Calculated properties

Formula, Symmetry, Case, Functional, Remark, Defect formation energy [eV]
In₇As₅Sb₂, I-4m2, "neutral V_In (site 3 of 4), 28-atom supercell, referenced to the pure elements", PBEsol, -, 2.21
ZrHf₃S₅Se₃, P3m1, "neutral S_Se (site 2 of 3), 36-atom supercell, referenced to the pure elements", r2SCAN+D3(BJ), -, -0.51
LaK₂RbI₆, R3, "neutral La_K (site 2 of 2), 30-atom supercell, referenced to the pure elements", r2SCAN+D3(BJ)-ATM, -, 1.65
Sb6S2Se2Te5, P-1, "neutral Se-on-Sb antisite (next to 1 S), 30-atom cell, from the pure elements", LDA, doubtful: it includes the strain energy of another functional's geometry, 1.27
Al₄Ga₄Se₇S, P3m1, "neutral V_Al (site 2 of 4), 48-atom supercell, referenced to the pure elements", r2SCAN+D3(BJ), -, 2.82
CuNbSe₂, P6₃mc, "neutral Hᵢ, 32-atom supercell, referenced to the pure elements", MACE-MPA-0 (machine-learned potential), -, -0.30
Sr₃Ba₃As₄P₂, P-62m, "neutral Cuᵢ, 36-atom supercell, referenced to the pure elements", PBEsol, -, 1.44
Zn₅Hg₂MgS₈, P3m1, "neutral V_Hg (site 1 of 2), 48-atom supercell, referenced to the pure elements", PBEsol, -, 2.15